DFT results

* N replacing O near the interface of an amorphous Al$_{2}$O$_{3}$ layer on amorphous InGa$_{3}$Zn$_{2}$O$_{8}$, in the amorphous InGa$_{3}$Zn$_{2}$O$_{8}$, 6.3 Å away from interface 1: r2SCAN (remark: one site in one model; one charge is only metastable; includes a wider rearrangement of the stack; an unsure charge correction; its depth differs with its charge; the same calculation in HSE06 missed its lab check) transition level above valence band of amorphous InGa3Zn2O8 (+3/+2) 3.32 eV